DFT results

Q: What does optB88-vdW//rev-vdW-DF2 give for SiHI* on Si-terminated Mo3Si(110) (remark: the same calculation in rev-vdW-DF2 missed its lab check)?
A: The formation energy (against SiH4(g), HI(g) and H2(g)) is -1.87 eV.

Task: estimate the optB88-vdW//rev-vdW-DF2 result for the reaction Al(CH3CH(CH2)CH3)(acac)* → Al(CH3CH(CH2)CH3)* + acac* on Al-terminated RuAl(100) (acac: acetylacetonate) (remark: this method puts whole depositions too far uphill).
Answer: reaction energy (each species adsorbed separately) 2.09 eV

Task: estimate the r2SCAN result for an In atom (neighbours O at 2.09, 2.14, 2.24, 2.25, 2.37 and 2.39 Å; nearest metal Ga at 3.14 Å; 4.68 Å from the defect) at an O vacancy (charge +1; the missing O was bonded to 1 In, 2 Ga and 1 Zn; nearest metals Ga at 1.8 Å, In at 2.3 Å, Zn at 2.7 Å, Ga at 2.8 Å and Zn at 3.2 Å) in In-Ga-Zn oxide (amorphous, 1:4:1 metal atomic ratio) (remark: not checked against measurements; a learned potential made the glass; this method's Ga and In couplings were 30 to 70% too small in two measured radicals; the isotropic part lacks core polarization; this form is never the stable one in HSE06).
Answer: isotropic ¹¹⁵In hyperfine coupling 94.6 MHz, principal ¹¹⁵In hyperfine value (smallest in size) 93.8 MHz, principal ¹¹⁵In hyperfine value (middle in size) 94.0 MHz and principal ¹¹⁵In hyperfine value (largest in size) 95.9 MHz

Q: What does detailed balance with unit sticking on rev-vdW-DF2 give for HCl adsorbed on Si/Ti-terminated Ti5Si3(0001) (remark: this method missed its lab check on binding energies; the program warned about an electronic state)?
A: The log10 of the desorption rate constant in s⁻¹ (200 °C) is 9.7, the log10 of the desorption rate constant in s⁻¹ (300 °C) is 10.5 and the log10 of the desorption rate constant in s⁻¹ (400 °C) is 11.0.

Task: estimate the ωB97M-V//ωB97X-D3(BJ) result for gaseous Mo(MeCp)(NO) (name: (methylcyclopentadienyl)(nitrosyl)molybdenum) (remark: not checked against measurements; a ground state's spin is unsure).
Answer: vertical electron affinity 0.99 eV and adiabatic electron affinity 1.26 eV

Task: estimate the harmonic transition-state theory on RPBE//rev-vdW-DF2 result for the reaction H2O* + O* → 2 OH* on Al-terminated θ-CuAl2(001).
Answer: log10 of the forward rate constant in s⁻¹ (200 °C, per site at unit coverages) 11.9, log10 of the forward rate constant in s⁻¹ (300 °C, per site at unit coverages) 12.0, log10 of the forward rate constant in s⁻¹ (400 °C, per site at unit coverages) 12.1 and log10 of the backward rate constant in s⁻¹ (300 °C, per site at unit coverages) 10.7

Task: estimate the transition-state theory on HSE06-D3(BJ)//r2SCAN+rVV10 result for the reaction O-H* + Ru(cymene)(chd) → O-Ru(chd)(cymene·H)* (Ru(cymene)(chd) = (1,3-cyclohexadiene)(p-cymene)ruthenium) on amorphous Al2O3 film surface with an areal OH density of 7.2/nm² (cell footprint 1.11 nm², gas pressure set to 10 Pa) (remark: r2SCAN+rVV10 missed its lab check on sticking probabilities; a lower path may exist; an approximate top, which may be no true saddle; crowded by its periodic images; includes a surface proton's move; one patch of a glass that a learned potential made; the slab has a lower form).
Answer: log10 of the rate constant of the reaction from the adsorbed state in s⁻¹ (250 °C) -9.8

Task: estimate the HSE06 + Boltzmann transport with a constant mean free path result for LaPdSn2 (Cmcm) (structure optimized with r2SCAN, axes chosen so that b > c > a) (remark: the same calculation in r2SCAN missed its lab check; so anisotropic that a polycrystal's value can lie far from the mean).
Answer: apparent carrier density from the size of the mean Hall coefficient at 295 K 1.88 ×10²² cm⁻³ and Hall mobility at 295 K per nm of mean free path 1.73 cm²/(V s)

Q: What does optB88-vdW//rev-vdW-DF2 give for the decomposition of adsorbed MoF6 to adsorbed MoF5 and adsorbed F on silicon-terminated tetragonal MoSi2(112) with 9.7 preadsorbed fluorine atoms per square nanometer (1.24 nm² of surface per periodic cell) (remark: this method puts whole depositions too far uphill; the surface itself rearranges; the layer rearranges into a higher form than its reference, and a lower one may exist; an adsorbed state may be short-lived; it may split as it lands; may include a further rebuilding of the surface)?
A: The reaction energy (each species adsorbed separately) is 0.07 eV.

Task: estimate the optB88-vdW//rev-vdW-DF2 result for TaH(CH3)3Cl* on Al-terminated Al3Ta(110) (remark: the same calculation in rev-vdW-DF2 missed its lab check).
Answer: formation energy (against Ta(s), CH4(g), HCl(g) and H2(g)) -0.17 eV

Task: estimate the r2SCAN result for wurtzite AlN co-doped with Ca (25% of cation sites) and Si (25% of cation sites) (unstressed, disorder represented by a single Al24Ca12Si12N48 quasirandom cell) (remark: the same calculation in r2SCAN+rVV10 missed its lab check).
Answer: optical permittivity perpendicular to c 4.59 and optical permittivity along c 4.64

Q: What does rev-vdW-DF2//r2SCAN+rVV10 give for the reaction AlMe3 → C3H8Al* + H* (by C-H scission; AlMe3 = trimethylaluminium) at a full inhibitor layer of aniline (bound by aniline → C6H6N* + ½ H2; 1.9 per nm²) on bare Ru(0001) (1.57 nm² cell) (remark: not checked against measurements; an unconfirmed saddle; other bonds change too)?
A: The transition-state energy (relative to the separated reactants) is -0.96 eV, the activation barrier (from the adsorbed state) is 0.35 eV and the shift of the transition-state energy by the inhibitor (inhibited less uninhibited surface, each at its best site) is 0.33 eV.

Q: What does PBEsol on r2SCAN+rVV10 geometries give for a t-HfO2 (112) slab in vacuum (P42/nmc, 8 cation layers) (4 adsorbed H2O per face per 36 Å² surface unit cell, indices based on a 3.6 × 3.6 × 5.2 Å unit cell) (remark: not checked against measurements)?
A: The energy of the crystal that it was cut from relative to the bulk monoclinic (P21/c) phase is 134.8 meV per cation.

Q: What does r2SCAN give for an In atom (with a share of the trapped electrons; neighbours O at 2.07, 2.20, 2.33 and 2.39 Å; nearest metal In at 2.76 Å; 3.21 Å from the defect) at interstitial H (charge -1; as a hydroxyl; nearest metals In at 2.5 Å, In at 2.5 Å, In at 2.8 Å, Zn at 2.8 Å and In at 3.0 Å) in amorphous InGaZnO4 (cooled at 270 K/ps) (remark: such values missed their lab check, which had only other elements; a learned potential made the glass; metals trap two of the electrons, and in HSE06 such forms are almost never as stable as charge +1)?
A: The quadrupole coupling C_Q of ¹¹⁵In is -273 MHz and the field-gradient asymmetry η is 0.51.

Q: What does rev-vdW-DF2 give for TiCl3 adsorbed on TiN(100) exposing both N and Ti atoms (remark: this method missed its lab check)?
A: The adsorption energy (negative if bound) is -3.32 eV and the formation energy (against Ti(s), HCl(g) and H2(g)) is -6.00 eV.

Q: What does LAK + Landauer transport give for the Σ11 (110) twist grain boundary in bcc Mo (remark: the same calculation in r2SCAN missed its lab check)?
A: The specific resistance is 1.09 fΩ m², the mean electron reflection probability is 54.8 % and the Landauer conductance per area is 0.5029 ×10¹⁵ S/m².

Task: estimate the r2SCAN result for an O atom (neighbours Ga at 1.82 Å (which has 3 O), Ga at 1.90 Å (6 O), In at 2.16 Å (6 O); 3.12 Å from the defect) at an O vacancy (charge +1; the missing O was bonded to 2 In and 2 Ga; nearest metals Ga at 1.7 Å, In at 2.0 Å, In at 2.4 Å, Ga at 2.5 Å and Ga at 3.4 Å) in amorphous In-Ga oxide (In:Ga = 1:2) (remark: not checked against measurements; a learned potential made the glass; this form is never the stable one in HSE06).
Answer: isotropic ¹⁷O hyperfine coupling -26.2 MHz, principal ¹⁷O hyperfine value (smallest in size) -16.8 MHz, principal ¹⁷O hyperfine value (middle in size) -17.2 MHz and principal ¹⁷O hyperfine value (largest in size) -44.6 MHz

Task: estimate the r2SCAN with spin–orbit coupling result for Rh5Si3 (Pbam) (structure optimized with r2SCAN, axes chosen so that b > a > c).
Answer: product ρλ of resistivity and mean free path (constant mean free path, along a) 17.4 ×10⁻¹⁶ Ω m², product ρλ of resistivity and mean free path (constant mean free path, along b) 31.5 ×10⁻¹⁶ Ω m², product ρλ of resistivity and mean free path (constant mean free path, along c) 17.0 ×10⁻¹⁶ Ω m² and product ρλ of resistivity and mean free path (constant mean free path, from the conductivity's mean over directions) 20.3 ×10⁻¹⁶ Ω m²

Q: What does ωB97M-V/SMD//B3LYP-D4 give for the aqueous cleavage of the Ge-Ge bond of Ge(GeH3)2(OH)-GeH3 (a cluster model of germanium) by water (3 further explicit waters, in pure water, direct path with no adduct) (remark: this method missed its lab check; rough, as its top isn't a saddle; ωB97M-V's barriers for Ge and SiGe are far above those from measured etch rates)?
A: The gas-phase electronic part of the Gibbs energy barrier at 25 °C is 153.2 kJ/mol, the continuum solvation part of the Gibbs energy barrier at 25 °C is -55.4 kJ/mol, the zero-point part of the Gibbs energy barrier at 25 °C is -0.8 kJ/mol, the thermal enthalpy part of the Gibbs energy barrier at 25 °C is -0.8 kJ/mol and the entropic (-TΔS) part of the Gibbs energy barrier at 25 °C is 46.3 kJ/mol.

Task: estimate the r2SCAN result for an O atom (bonded to 1 In, 1 Ga and 2 Zn; 2.41 Å from the defect) at an O vacancy holding one H (charge -1; as H on metal; the missing O was bonded to 2 In, 1 Ga and 1 Zn; nearest metals In at 2.0 Å, Zn at 2.0 Å, Ga at 2.5 Å, In at 2.6 Å and Zn at 3.1 Å) in amorphous In-Ga-Zn oxide (In:Ga:Zn = 1:3:6) (remark: such values missed their lab check; a learned potential made the glass; the structure isn't a minimum in HSE06; metals trap two of the electrons, and in HSE06 such forms are almost never as stable as charge +1; includes a lasting rearrangement of the glass).
Answer: quadrupole coupling C_Q of ¹⁷O -2.90 MHz and field-gradient asymmetry η 0.88

Task: estimate the PBE0-D3(BJ) result for the gas-phase reaction As(NiPr2)3 → AsH(NiPr2)2 + iPrN=CMe2 (remark: not checked against measurements).
Answer: activation enthalpy at 298 K (one step) 252.1 kJ/mol and activation entropy at 298 K and 1 bar (one step) 10 J/(mol K)

Q: What does harmonic transition-state theory on optB88-vdW//rev-vdW-DF2 give for the reaction cyclo[C(CHC)CCCHCH]* → CCHCHC(C)CHC* on Rh(211) (remark: the same calculation in rev-vdW-DF2 missed its lab check on barriers)?
A: The log10 of the forward rate constant in s⁻¹ (200 °C) is 7.9, the log10 of the forward rate constant in s⁻¹ (300 °C) is 8.8, the log10 of the forward rate constant in s⁻¹ (400 °C) is 9.5 and the log10 of the backward rate constant in s⁻¹ (300 °C) is 5.3.

Q: What does scalar-relativistic r2SCAN give for an isolated neutral Si–Ar atom pair (lowest electronic state located, positive if the negative end points away from Ar)?
A: The dipole moment (1.6 Å apart) is 4.47 D, the dipole moment (1.8 Å apart) is 3.98 D, the dipole moment (2 Å apart) is 3.34 D, the dipole moment (2.2 Å apart) is 2.68 D, the dipole moment (2.4 Å apart) is 2.06 D and the dipole moment (2.6 Å apart) is 1.51 D.

Task: estimate the ωB97M(2) with measured sublimation enthalpies and rev-vdW-DF2's formation energy of the solid result for the reaction TiCl4(g) + 3 SiH3N(CH3)2(g) → TiSi(s) + 3 HN(CH3)2(g) + 2 SiCl2(g) + 3 H2(g) (remark: the same calculation in ωB97M-V missed its lab check).
Answer: reaction enthalpy at 298 K 3.32 eV

Q: What does r2SCAN on r2SCAN+rVV10 geometries give for the reaction Si-H + HF → Si-F + H2 of one molecule with one Si-H bond in Si52N56H16 supercell representing Si-rich amorphous SiN:H with 13 at% H (mean from a sample of 3 typical bonds) (remark: the same calculation in r2SCAN+rVV10 missed its lab check on reaction energies; the glass is a bond-switching model)?
A: The reaction energy (from the free gas and the empty glass, with the by-product removed to the gas, negative if favourable) is -1.37 eV.

Q: What does CCSD(T)//ωB97X-D3(BJ) give for the gas-phase dissociative electron attachment e⁻ + CF3CH2I → CF3CH2 + I⁻ (parent molecule: 1,1,1-trifluoro-2-iodoethane) (remark: not checked against measurements)?
A: The thermochemical threshold energy at 0 K is -0.65 eV.

Q: What does HISS give for O-vacancy defect near the interface of an amorphous HfO2 film on amorphous In3GaZn2O8 (0.0 Å into the amorphous HfO2 from interface 2, total charge +1, reaction: H in the O vacancy → the vacancy + H on a nearby anion) (remark: one path at one site in one model; the products have a lower arrangement; not checked against measurements)?
A: The reverse barrier is 0.16 eV.

Task: estimate the LAK ΔSCF on r2SCAN geometries result for an O atom (of a hydroxyl; neighbours Ga at 2.12 Å (which has 5 O), In at 2.23 Å (5 O), In at 2.25 Å (5 O); H at 0.989 Å; 0.99 Å from the defect) at interstitial H (charge +1; as a hydroxyl; nearest metals In at 2.4 Å, Ga at 2.6 Å, In at 2.7 Å, In at 2.9 Å and Ga at 3.2 Å) in indium gallium oxide (amorphous, 3 In per 1 Ga) (remark: a learned potential made the glass; without the cell's charged background, about 0.2 eV higher per unit of positive charge).
Answer: core-level O 1s binding-energy shift (relative to its element's mean in the defect-free film) 2.36 eV

Task: estimate the PBE0-D3(BJ) result for the gas-phase reaction BiMe2(OtBu) → BiMe2 + OtBu (remark: not checked against measurements).
Answer: bond dissociation enthalpy at 298 K 244.9 kJ/mol and reaction entropy at 298 K and 1 bar 176 J/(mol K)

Q: What does PBEsol on r2SCAN+rVV10 geometries give for a (001)-oriented ferroelectric BaTiO3 film (P4mm) sandwiched between short-circuited cobalt-terminated CoAl(001) electrodes (16 cation planes thick, ending in TiO2 below and BaO above, CsCl-type CoAl strained to fit the film, abrupt single-domain model, polarized toward the top interface) (remark: not checked against measurements; carriers spilled into the film in r2SCAN+rVV10, so barriers and fields reflect a pinned band edge, not the interface)?
A: The out-of-plane electric field in the film (negative if it opposes the polarization) is -2.0 MV/cm.

Task: estimate the ωB97M(2)//PBE0-D3(BJ) result for the gas-phase reaction BaCp2 → BaCp + Cp (remark: not checked against measurements).
Answer: bond dissociation enthalpy at 298 K 375.0 kJ/mol

Task: estimate the r2SCAN result for an O atom (bonded to 2 In and 2 Zn; 3.05 Å from the defect) at an O vacancy holding one H (charge +1; as H on metal; the missing O was bonded to 1 In, 1 Ga and 1 Zn; nearest metals Zn at 1.8 Å, Ga at 2.0 Å, In at 2.7 Å, Zn at 3.3 Å and Zn at 3.4 Å) in amorphous In-Ga-Zn oxide (In:Ga:Zn = 5:1:6) (remark: such values missed their lab check; a learned potential made the glass).
Answer: quadrupole coupling C_Q of ¹⁷O 2.57 MHz and field-gradient asymmetry η 0.42